We ran r2SCAN on an O atom (bonded to 2 In and 2 Zn; 3.23 Å from the defect) at an O vacancy (charge +2; the missing O was bonded to 2 In and 1 Zn; nearest metals In at 2.2 Å, Zn at 2.5 Å, Ga at 2.9 Å, In at 3.4 Å and Zn at 3.5 Å) in a-InGaZnO4 (cooling rate 3 K/ps) (remark: not checked against measurements; a learned potential made the glass; without the cell's charged background, about 0.2 eV higher per unit of positive charge; with the core hole its sign may differ) and found that its initial-state ΔBE(O 1s) vs. the O mean in the defect-free film is 0.72 eV and its initial-state O 1s core-level binding energy shift relative to the same atom in the defect-free structure is 0.38 eV.